1. Ba2CdWO6 (I4/m): LDA B0 146 GPa